First-principles data

We ran HSE06+D3 on GaSCl in Amm2, #38 (+0.75% equibiaxial strain in (001)) and found that its calculated band gap Eg is 3.83 eV. When Pb2Cd2SnSe5 in R-3m, #166 (R-3m-type order, 25% pairs of dissimilar atoms) is calculated with hybrid DFT (HSE06), the calculated band gap Eg is 0.84 eV.